With HSE06 ΔSCF on r2SCAN+rVV10 geometries, we obtain for an Al atom (in AlCl2; bonded to 2 Cl, and to F and O of the surface) of reacted AlCl3 (split into AlCl2 (on F and O) and Cl (on Zn)) on wurtzite ZnO(10-10) bearing 11.9 F per nm² after fluorination (coverage 0.75 per nm²) (remark: its lab check passed, but had no case like this; the surface is metastable, as it has a lower form; its calibration, in a metal, may not carry over; other products may be lower) an Al 2p3/2 binding energy (referenced to the vacuum level of the adsorbate-free surface, calibrated to one measured line) of 81.35 eV.
With r2SCAN ΔSCF on r2SCAN+rVV10 geometries, we obtain for a surface Al atom (bonded to F and 3 N, and to N of the adsorbate; 1.2 Å below the adsorbate-free surface's top heavy atom) beside intact adsorbed Hf(NMe2)4 on AlN(10-10), with one F on each top Al and one H on each top N (coverage 1.08 per nm²) (remark: its lab check passed, but had no case like this; its calibration, in a metal, may not carry over) an Al 2p3/2 binding energy (referenced to the vacuum level of the adsorbate-free surface, calibrated to one measured line) of 80.81 eV.
Calculations on an Al atom (in C2H6Al; bonded to 2 C, and to 2 O of the surface) of the adsorbed product of the step O-H* + AlMe3 → O-AlMe2* + CH4 on hydroxylated (-111) face of monoclinic-phase HfO2 bearing 2.3 terminal and 2.3 bridging OH groups per square nanometer (coverage 0.76 per nm²) with PBEsol ΔSCF on r2SCAN+rVV10 geometries (remark: its lab check passed, but had no case like this; its calibration, in a metal, may not carry over; the product may have lower forms) yield an Al 2p3/2 binding energy (referenced to the vacuum level of the adsorbate-free surface, calibrated to one measured line) of 77.96 eV.
With RPBE ΔSCF on r2SCAN+rVV10 geometries, we obtain for a surface Al atom (bonded to 9 Al, and to O of the adsorbate; 0.1 Å above the adsorbate-free surface's top heavy atom) beside reacted RuO4 (split into O3Ru (on Al) and O (on Al)) on bare Al(111) slab (coverage 0.91 per nm²) (remark: its lab check passed, but had no case like this; other products may be lower) an Al 2p3/2 binding energy (referenced to the Fermi level, calibrated to one measured line) of 73.17 eV and an EB(Al 2p3/2) − EB(substrate Al 2p3/2) of 0.52 eV.
Calculations on an Al atom (in CH3AlClO3; bonded to C and Cl, and to 2 O of the surface) of the adsorbed product of the step O-AlMeCl* + O3 → O-AlCl(CH2-OOOH)* (earlier: AlMe2Cl monomer binds at O-H and loses Me as CH4) on hydroxylated α-cristobalite SiO2(101) (single silanols, 4.9 OH/nm²) (coverage 0.61 per nm²) with r2SCAN ΔSCF on r2SCAN+rVV10 geometries (remark: its lab check passed, but had no case like this; its calibration, in a metal, may not carry over; the product may have lower forms) yield an Al 2p3/2 binding energy (referenced to the vacuum level of the adsorbate-free surface, calibrated to one measured line) of 80.23 eV.
Calculations on a surface Al atom (bonded to F and 4 O, and to O of the adsorbate; 1.8 Å below the adsorbate-free surface's top heavy atom) beside intact adsorbed W(CO)6 on amorphous Al2O3 with 7.2 F per nm² (coverage 0.90 per nm²) with r2SCAN ΔSCF on r2SCAN+rVV10 geometries (remark: its lab check passed, but had no case like this; one small patch, and a learned potential made the glass; the surface is metastable, as it has a lower form; its calibration, in a metal, may not carry over) yield an Al 2p3/2 binding energy (referenced to the vacuum level of the adsorbate-free surface, calibrated to one measured line) of 81.94 eV.
With r2SCAN ΔSCF on r2SCAN+rVV10 geometries, we obtain for an Al atom (bonded to 2 C and Cl, and to As of the surface) of intact adsorbed AlMe2Cl on clean GaAs(110) slab (coverage 0.74 per nm²) (remark: its lab check passed, but had no case like this; its calibration, in a metal, may not carry over) an Al 2p3/2 binding energy (referenced to the vacuum level of the adsorbate-free surface, calibrated to one measured line) of 78.14 eV.
With HSE06 ΔSCF on r2SCAN+rVV10 geometries, we obtain for an Al atom (in C2H6Al; bonded to 2 C, and to O of the surface) of the adsorbed product of the step O-H* + AlMe3 → O-AlMe2* + CH4 on Si0.5Ge0.5(100) with all dimers as OH–Si–Ge–H, alternating in orientation along the row (coverage 0.82 per nm²) (remark: its lab check passed, but had no case like this; one random arrangement of the alloy; its calibration, in a metal, may not carry over; the product may have lower forms) an Al 2p3/2 binding energy (referenced to the vacuum level of the adsorbate-free surface, calibrated to one measured line) of 78.61 eV.
With r2SCAN ΔSCF on r2SCAN+rVV10 geometries, we obtain for an Al atom (bonded to O and 2 C, and to N of the surface) of intact adsorbed AlMe2(OiPr) on TiN(111) with a complete NH monolayer at the would-be N positions (coverage 1.08 per nm²) (remark: its lab check passed, but had no case like this; an idealized termination; its calibration, in a metal, may not carry over; the hole is probably overscreened in this small cell) an Al 2p3/2 binding energy (referenced to the Fermi level, calibrated to one measured line) of 73.13 eV.
Calculations on an Al atom (in CH3Al; bonded to C, and to 3 Pt of the surface) of reacted AlMe3 (split into CH3Al (on Pt) and 2 × CH3 (on Pt)) on bare Pt(111) slab (coverage 0.94 per nm²) with RPBE ΔSCF on r2SCAN+rVV10 geometries (remark: its lab check passed, but had no case like this; its calibration, in a metal, may not carry over; other products may be lower) yield an Al 2p3/2 binding energy (referenced to the Fermi level, calibrated to one measured line) of 72.44 eV.
With r2SCAN ΔSCF on r2SCAN+rVV10 geometries, we obtain for an Al atom (in C3H11AlN; bonded to 2 H and N, and to 3 Mo of the surface) of reacted AlH3(NMe3) (split into C3H11AlN (on Mo) and H (on Mo)) on bare Mo(110) slab (coverage 0.89 per nm²) (remark: its lab check passed, but had no case like this; its calibration, in a metal, may not carry over; other products may be lower) an Al 2p3/2 binding energy (referenced to the Fermi level, calibrated to one measured line) of 72.94 eV.
With PBEsol ΔSCF on r2SCAN+rVV10 geometries, we obtain for an Al atom (bonded to O and 2 C, and to Ge of the surface) of intact adsorbed AlMe2(OiPr) on bare Ge(100) in the p(2×2) buckled-dimer reconstruction (coverage 0.78 per nm²) (remark: its lab check passed, but had no case like this; its calibration, in a metal, may not carry over) an Al 2p3/2 binding energy (referenced to the vacuum level of the adsorbate-free surface, calibrated to one measured line) of 77.50 eV.